Crystal	Space group	System	Functional	Work function [eV]
Nb3W	Fm-3m	(111) surface	r²SCAN	3.8